Computed values

With DD-PBE0 on HSE06 geometries, we obtain for a nearest-neighbor Ga_{Al}–Cu_{i} pair in α-Al2O3 (R-3c) (charge +2, spin 1/2, about C1 symmetry, nucleus: O with 4 Al at 1.90 to 2.10 Å and 1 Cu at 2.00 Å, 2.0 Å from the atom with the most spin) an isotropic ¹⁷O hyperfine coupling a of -17.7 MHz, an axial ¹⁷O hyperfine coupling b (A∥ = a + 2b) of -7.96 MHz, a quadrupole coupling eQVzz/h of ¹⁷O of 1.94 MHz and a net spin on the atom (in its Voronoi cell) of 0.036 electrons. Calculations on gaseous Mg(OH)(dmap) (name: (1-dimethylamino-2-propoxo)(hydroxo)magnesium) with ωB97M-V without VV10//ωB97X-D3(BJ) (remark: not checked against measurements) yield a mean static electronic polarizability of 14.5 Å³. With RPBE, we obtain for Ga at the Σ13 (431)[-111] symmetric tilt grain boundary in bcc Mo (one solute atom per 1.01 nm²) (remark: only its sign in r2SCAN was checked against measurements) a Rice-Wang change in the work of separation per solute atom (negative if embrittling) (solute at its most stable site on either fracture surface) of -1.13 eV. Calculations on a Co_{Ni} center in Ni3 Si1 (Pm-3m) with r2SCAN yield a Bader charge of Co of -0.03 e, a magnetic moment of Co of 1.18 μB, a relaxation volume of 0.4 Å³, a shortest Co-Si distance of 2.44 Å and a shortest Co-Ni distance of 2.45 Å.